DFT results

Q: What does ωB97M(2)//PBE0-D3(BJ) give for the gas-phase reaction Si(nPr)F3 → SiHF3 + propene (remark: not checked against measurements)?
A: The ΔH_rxn at 298 K is 133.1 kJ mol⁻¹.

Task: estimate the ωB97M-V//ωB97X-D3(BJ) result for the vapor-phase ligand metathesis of HfI4 with Si2H6 giving HfHI3 and SiH3SiH2I (remark: not checked against measurements).
Answer: Δ_rH(298 K) 105.0 kJ mol⁻¹, Gibbs free energy of reaction at 100 °C and 1 bar 90.6 kJ mol⁻¹, Gibbs free energy of reaction at 200 °C and 1 bar 86.2 kJ mol⁻¹, Gibbs free energy of reaction at 300 °C and 1 bar 81.7 kJ mol⁻¹ and Gibbs free energy of reaction at 400 °C and 1 bar 77.0 kJ mol⁻¹

Q: What does r2SCAN-D4//ωB97X-D3(BJ) give for the gas-phase addition pathway from RuO4 + Si2H6 to RuO2(SiH3O)2 (remark: not checked against measurements)?
A: The Δ_rH(298 K) is -305.1 kJ mol⁻¹.

Task: estimate the r2SCAN-D4//PBE0-D3(BJ) result for the gas-phase reaction Cu(iPr-amd) + H2O → Cu(OH) + HiPr-amd (iPr-amd: N,N'-diisopropylacetamidinato) (remark: not checked against measurements).
Answer: ΔH_rxn at 298 K 43.8 kJ mol⁻¹

Task: estimate the CCSD(T)//PBE0-D3(BJ) result for the gas-phase reaction Cu(hfac)(vtms) → Cu(vtms) + hfac (hfac: hexafluoroacetylacetonate, vtms: vinyltrimethylsilane, SiC5H12) (remark: not checked against measurements).
Answer: Δ_rH(298 K) 522.6 kJ mol⁻¹

Q: What does PBE0-D3(BJ) give for the gas-phase reaction Al(dmap)Cl2 → AlCl2 + dmap (dmap: 1-dimethylamino-2-propoxide) (remark: not checked against measurements)?
A: The Δ_rH(298 K) is 566.9 kJ mol⁻¹ and the entropy of reaction at 298 K and 1 bar is 216 J/(mol K).

Task: estimate the PBE0-D3(BJ)//ωB97X-D3(BJ) result for the vapor-phase ligand metathesis of Al(CH3)2Cl with AlI3 giving Al(CH3)ClI and Al(CH3)I2 (remark: not checked against measurements).
Answer: Δ_rH(298 K) -12.0 kJ mol⁻¹

Q: What does ωB97M(2)//PBE0-D3(BJ) give for the gas-phase reaction CH2C(OH)CHCO → CH2C(O)CHCO + H (remark: not checked against measurements)?
A: The Δ_rH(298 K) is 339.6 kJ mol⁻¹.